[r²SCAN] SrCaMgAsBi (space group Cmc2_1): formation energy per atom = -1.12 eV per atom